{"formula": "Zr2Ir7Ge (zirconium iridium germanide)", "sg": "I4/mmm, no. 139", "xc": "PBE", "volume [Å³ per atom]": 15.5}